{"compound": "Mg3Zn4S5Se2", "space_group": "R3m", "method": "sX-LDA", "calculated smallest direct gap [eV]": 2.580}
{"compound": "LaZrN2I", "space_group": "P21/m", "system": "pressure: 2 GPa", "method": "HSE", "calculated smallest direct gap [eV]": 3.080}
{"compound": "TiSi3C4", "space_group": "Pmm2", "system": "+1% biaxial strain in (001), no Poisson relaxation", "method": "DD-r2SCANH", "calculated smallest direct gap [eV]": 2.425}
{"compound": "wurtzite SiGe", "space_group": "P63mc", "system": "at 3 GPa", "method": "GGA-PBEsol", "calculated smallest direct gap [eV]": 0.501}